First-principles data

| Formula | Symmetry | Theory | Result |
|---|---|---|---|
| Tl5InI6 | C2/m | r2SCAN+rVV10 | average Bader volume of Tl 33.7 Å^3; average Bader volume of In 32.4 Å^3; average Bader volume of I 50.2 Å^3 |
| FeCoF<sub>6</sub> | P-1 | r2SCAN+U | average Bader volume of Co 7.1 Å^3; average Bader volume of Fe 7.1 Å^3; average Bader volume of F 14.1 Å^3 |
| Sr<sub>6</sub>S<sub>5</sub> | C2/m | r2SCAN+rVV10 | average Bader volume of Sr 21.1 Å^3; average Bader volume of S 36.2 Å^3 |
| CrFe2Rh2 | C2/c | r2SCAN | average Bader volume of Cr 10.5 Å^3; average Bader volume of Fe 11.3 Å^3; average Bader volume of Rh 16.5 Å^3 |